First-principles data

compound  case  method  remark  adsorption energy before reaction (negative if bound) [eV]  reaction energy (from the separated reactants to the product) [eV]  reaction energy (from the separated reactants to the product, at the best site found) [eV]
α-quartz SiO2(10-10) with 7.6 vicinal silanols per nm²  etch step (*O)3SiF + H2O(g) → (*O)2SiF(OH) + *OH (H2O breaking the Si-O back bond), A_cell = 1.31 nm²  HSE06-D3(BJ)//r²SCAN+rVV10  not checked against measurements  -0.77  -0.22  -0.37